[r2SCAN+U] Mo2Nb2O11(010) surface (#2): surface energy = 0.42 J/m2
[r2SCAN+rVV10] α-germanium(II) telluride(12-32) surface (#160): surface energy = 0.46 J/m2